First-principles data

Compound  Symmetry  Case  Functional  Remark  Result
Os2Al3  I4/mmm  disorder due to antisite defects, long-range order parameter 0.75, where 1 is ordered and 0 random, begun with parallel moments  DFT (PBEsol)  -  N(EF) 0.36 states/(eV atom); ΔE per atom with respect to the ideal crystal 0.166 eV atom⁻¹
the gas-phase dissociative electron attachment e⁻ + TiCl2(NEt2) → TiCl(NEt2)⁻ (rearranged) + Cl  -  -  B2GP-PLYP-D3(BJ)//ωB97X-D3(BJ)  not checked against measurements; spin-contaminated  thermochemical threshold Eth(0 K) 4.44 eV
krypton–hafnium neutral-atom pair in isolation  -  lowest electronic state found, head-on collision, by centre-of-mass energy  scalar-relativistic CCSD(T)  not checked against measurements  r_min at 300 eV 0.925 angstrom; r_min at 1000 eV 0.681 angstrom
hydroxylated monoclinic ZrO2 (-111) surface with 4.5 bridging OH/nm², after uptake of 6.0 HF/nm²  -  removal of one surface atom as H2O(g), 1.33 nm² cell  rev-vdW-DF2//r2SCAN+rVV10  not checked against measurements; a rebuilt layer, which a real surface needn't reach; an upper bound  energy of removal at the most favourable site found, using surface ligands where any are needed 0.91 eV
zinc-blende Si0.5Ge0.5  F-43m  diffusion of interstitial Sn, an ordered alloy, path: the lowest for long-range travel, charge 0  HSE06 hybrid DFT  not checked against measurements  migration energy barrier 1.18 eV
sinoite (Si2N2O)  -  Al at the Si position neighboring Al at the Si position, charge -1, C1 symmetry, atom: the defect's Al, with 1 O and 3 N as neighbours  PBEsol at r2SCAN's lattice  -  Einstein wavenumber ν̃_E in the stiffest direction with the remaining atoms held fixed 565 cm-1
one Na atom on free-standing monolayer 1H-MoS2 with O in place of one S of the upper face  -  -  r2SCAN+rVV10  this method missed its lab check  Eb at the lowest-energy site, relative to the free atom (positive = bound) 1.91 eV; ΔETS for atom permeation, referenced to the gas-phase atom 5.85 eV; most favourable site energy per Na atom relative to bulk Na -0.78 eV; energy of the penetration transition state referenced to bulk Na 6.98 eV; energy of the most strongly bound site measured from the adatom state on the pristine sheet -0.42 eV; relative energy of the pass-through transition state (zero: adatom on pristine sheet) 7.34 eV
bilayer of WSSe (Se-W-S from the bottom) on MoSSe (S-Mo-Se from the bottom) in AbA CaC stacking  -  sites lettered from the bottom, anions in capitals, strained to a common lattice  DFT-LDA  not checked against measurements  calculated electronic band gap 1.3 eV
the gas-phase reaction Nb(N(CH3)2)5 → Nb(N(CH3)2)4 + N(CH3)2  -  -  a collision-limit estimate on ωB97M-V//PBE0-D3(BJ) with Lindemann falloff  not checked against measurements  log k upper limit (base 10, k in s⁻¹) at 300 °C and 100 Pa N2 1.8
the sublimation 1/2 Au2(C10H17N2)2(s) → AuC10H17N2(g) (C10H17N2 has SMILES CC1(C)CC2CC(C)(C)[N-]C2=N1)  -  molecular crystal, space group Pbca, 4 formula units per primitive cell  PBE0-D4//rev-vdW-DF2  the same calculation in rev-vdW-DF2 missed its lab check on differences between like compounds  static sublimation energy without vibrational contributions 355.9 kJ/mol; sublimation enthalpy at 298 K from the static energy with a −2RT correction 350.9 kJ/mol
reduced-density amorphous InGaZnO4 (ρ = 5.24 g cm⁻³)  -  13 O atoms (those within 4 Å of the defect) at an O vacancy holding one H (charge -1; as H on metal; the missing O was bonded to 2 In and 2 Zn; nearest metals Zn at 2.1 Å, In at 2.2 Å, In at 2.3 Å, Zn at 2.3 Å and Ga at 3.4 Å)  r2SCAN meta-GGA  not checked against measurements; a learned potential made the glass; it may ionize in a larger cell; metals trap two of the electrons, and in HSE06 such forms are almost never as stable as charge +1; without the cell's charged background, about 0.2 eV higher per unit of positive charge  mean O 1s ΔBE (initial state, same atoms, defective minus defect-free) -0.04 eV
thermal ALD of Rh on Rh(111) from RhH(CO)4, then O2, then CH3OH  -  doses: 10 Pa for 2 s then 100 Pa for 10 s then 100 Pa for 10 s, with 5 s purges  a mean-field microkinetic model on RPBE//rev-vdW-DF2 (worse than guessing on published processes)  this model missed its lab check; the model has no sink for the precursor's carbon, so any that stays limits growth; unlimited, CVD-like growth from an endless supply of gas  net number of Rh atoms deposited per unit area per cycle at 100 °C 3200 atoms/nm²; net number of Rh atoms deposited per unit area per cycle at 200 °C 160000 atoms/nm²; net number of Rh atoms deposited per unit area per cycle at 300 °C 150000 atoms/nm²
polar o-HfO2 with 12.5% of the cations replaced by Sc and 3.12% of the O sites left vacant as compensation  -  stress-free, one quasi-random Hf28Sc4O62 cell, uniform polarization reversal through the tetragonal structure  r2SCAN meta-GGA  not checked against measurements  transition-state energy for polarization switching, relative to the initial polar state 60.3 meV per formula unit; relative energy of the reversed state (initial state = 0, dopants not redistributed) 23.0 meV per formula unit; half of the polarisation reversal 2P_s along the c-axis 42.2 μC cm⁻²
short-circuited Ru/wz-GaN/Ru heterostructure with all layers (0001)-oriented  -  8 cation planes thick, hcp Ru strained to fit the film, abrupt single-domain model  LDA on r2SCAN+rVV10 geometries  the same calculation in r2SCAN+rVV10 missed its lab check; includes any change in the interface's bonding  change in electron barrier height on polarisation reversal (pointing away from the electrode minus towards it) -0.53 eV
monoclinic (P21/c) HfO2 with Ti on 6.25% of the cation sites  -  stress-free, one quasi-random Hf30Ti2O64 cell  r2SCAN+rVV10  -  average transverse effective charge Z*T of Ti 5.08 e; average transverse effective charge Z*T of Hf 5.16 e; average transverse effective charge Z*T of O -2.58 e
non-crystalline In–Ga–Zn oxide with [In]:[Ga]:[Zn] = 4:1:1  -  O atom (bonded to 3 In and 1 Zn at 2.10 to 2.34 Å), defect-free, quenched sample 4  r2SCAN meta-GGA  such values missed their lab check; a learned potential made the glass  C_Q(¹⁷O) -4.23 MHz; asymmetry ηQ of the quadrupole coupling tensor 0.41
aluminum–antimony neutral-atom pair in isolation  -  lowest electronic state found, head-on collision, by centre-of-mass energy  scalar-relativistic r2SCAN  not checked against measurements  r_min at 1 eV 1.927 angstrom; r_min at 3 eV 1.803 angstrom; r_min at 10 eV 1.584 angstrom; r_min at 30 eV 1.317 angstrom; r_min at 100 eV 1.020 angstrom; r_min at 300 eV 0.786 angstrom
free-standing α-Ga2O3 in the corundum structure (R-3c, (0001) slab, thickness = 6 cation layers)  -  indexed on a 5.0 × 5.0 × 13.4 Å cell, with 1 H2O taken up on each face per 22 Å² cell  r2SCAN+rVV10  not checked against measurements  CN_eff (cation layer 1 from the surface, two-face average) 4.8; CN_eff (cation layer 2 from the surface, two-face average) 5.7; CN_eff (cation layer 3 from the surface, two-face average) 5.7
one Cd atom on free-standing pristine monolayer 1T-ZrS2  -  at the transition state for passing through  r2SCAN+rVV10  the spin state depends on the k-mesh  atomic moment of cadmium by Hirshfeld analysis 0.01 μB; net spin moment 2 μB
Mo(110)/a-Al2O3/Mo(110)  -  O atom (bonded to 2 Al at 1.70 to 1.80 Å and 1 Mo at 2.37 Å; 2.4 Å into the amorphous Al2O3 from the electrode's outer plane) in a stack  r2SCAN ΔSCF  atoms' shifts narrowly missed their lab check; one small model of the interface; the stack has a lower, rebuilt form; the oxide's binding energies are probably too high  XPS binding energy of O 1s with respect to the Fermi level, calibrated to a single experimental line 530.72 eV
non-crystalline Si3N4 with 4.3 surface NH2 and 4.3 surface NH per square nanometer  -  H2 adsorbed on a full inhibitor layer of CF3COOH (bound by CF3COOH + NH2* → C2O2F3* + NH3; 3.4 per nm²), 1.16 nm² cell  transition-state theory on rev-vdW-DF2//r2SCAN+rVV10  r2SCAN+rVV10 missed its lab check on layers' densities and losses; one patch of a glass that a learned potential made; the slab has a lower form  Arrhenius activation energy of molecular desorption at 250 °C 0.03 eV; 150 °C rate constant for desorption as the intact molecule, as log10(k/s⁻¹) 12.3; 250 °C rate constant for desorption as the intact molecule, as log10(k/s⁻¹) 12.4; 350 °C rate constant for desorption as the intact molecule, as log10(k/s⁻¹) 12.4; 450 °C rate constant for desorption as the intact molecule, as log10(k/s⁻¹) 12.4
(0001)-oriented wurtzite Al0.67Sc0.33N between short-circuited nitrogen-terminated VN(111) electrodes  -  8 cation planes thick, ordered alloy with zigzag chains of the rarer cation, rock-salt VN strained to fit the film, abrupt single-domain model, at the interface that the polarization points away from  r2SCAN+rVV10  not checked against measurements; an electrode reconstructed  areal density of contacts between scandium in the film and vanadium in the electrode 7.2 per nm²; minimum Sc(film)–V(electrode) interatomic distance d_min 2.92 angstrom; average Sc(film)–V(electrode) contact distance 3.23 angstrom
non-crystalline In–Ga–Zn oxide with [In]:[Ga]:[Zn] = 2:3:1  -  O atom (bonded to 1 In and 2 Ga; 2.62 Å from the defect) at interstitial H (charge -1; as H on metal; nearest metals Ga at 1.6 Å, Zn at 1.7 Å, Ga at 2.5 Å, Ga at 3.0 Å and In at 3.0 Å)  r2SCAN meta-GGA  such values missed their lab check; a learned potential made the glass; usually not the lowest form at this charge; includes a lasting rearrangement of the glass  C_Q(¹⁷O) 3.63 MHz; asymmetry ηQ of the quadrupole coupling tensor 0.08
gas-phase abstraction from RhCl(CO)2 by SiH3 to form Rh(CO)2 and SiH3Cl  -  -  ωB97X-D3(BJ)  -  entropy change of the reaction at 298 K and 1 bar -7.9 J/(mol K); zero-point energy difference (products minus reactants) 6.0 kJ/mol
interstitial F in amorphous In-Ga-Zn oxide (In:Ga:Zn = 2:2:1)  -  at a site where it rests at charge -1 as a fluoride ion, with F bonded to Zn at 2.09 Å, In at 2.27 Å, In at 2.32 Å, Fermi level at the conduction band minimum, against ½F2  DD-PBE0  a learned potential made the glass; not checked against measurements; one site in one model  defect formation energy, q = -1 -3.77 eV
amorphous In-Zn oxide (In:Zn = 1:1)  -  O atom (bonded to 2 In and 2 Zn at 1.95 to 2.17 Å), defect-free, quenched sample 2  LAK on r2SCAN geometries  such values missed their lab check; a learned potential made the glass  C_Q(¹⁷O) 1.73 MHz
single Zr atom on free-standing monolayer 1H-MoS2 with a V_MoS3 vacancy complex (one Mo and three neighbouring S, cut from the upper face)  -  -  r2SCAN+rVV10  this method missed its lab check  Eb at the lowest-energy site, relative to the free atom (positive = bound) 8.27 eV; most favourable site energy per Zr atom relative to bulk Zr -2.31 eV; energy of the most strongly bound site measured from the adatom state on the pristine sheet -5.31 eV
dissociation of adsorbed AlH2 into adsorbed AlH and H on the Al/Rh-terminated RhAl(110) surface  -  -  harmonic transition-state theory on optB88-vdW//rev-vdW-DF2  the same calculation in rev-vdW-DF2 missed its lab check on barriers  200 °C forward rate constant, log10(k/s⁻¹) 13.0; 300 °C forward rate constant, log10(k/s⁻¹) 13.0; 400 °C forward rate constant, log10(k/s⁻¹) 13.1; log10(k_rev/s⁻¹) at 300 °C, per site at unit coverages 12.6
AlHMe2 adsorbed on bare Si(100), with buckled dimers (p(2×2))  -  coverage 0.85 per nm², reacted: split into AlCH4 (on Si) and CH3 (on Si), 1 Al-C bond opened  rev-vdW-DF2//r2SCAN+rVV10  the same calculation in r2SCAN+rVV10 missed its lab check; counts from the monomer, though the vapour can be largely dimers; other products may be lower  reactive chemisorption energy, gas-phase reference (negative = exothermic) -2.73 eV
w-AlN  -  Ge at the Al position neighboring an Al vacancy defect, charge -2, atom: Ge with 4 N at 1.79 to 1.92 Å, part of the defect  r2SCAN meta-GGA  -  ground-state Bader charge of Ge 2.02 e
originally adsorbate-free bixbyite In2O3(111) following oxygen-to-bromine exchange (6.8 O removed per nm², 2 Br added per O removed)  -  1.78 nm² cell  r2SCAN+rVV10  a rebuilt layer, which a real surface needn't reach  number of broken back bonds per cell 4
Ir single atom + 2 V_Se2 (adjacent columns) in free-standing 1H-MoSe2 monolayer  -  at the transition state for passing through  r2SCAN+rVV10  -  vertical distance from the sheet midplane 0.41 angstrom; Bader charge of Ir -0.43 e; atomic moment of iridium by Hirshfeld analysis 0.14 μB; net spin moment 1 μB; closest Ir–Mo distance 2.27 angstrom; closest Ir–Se distance 2.57 angstrom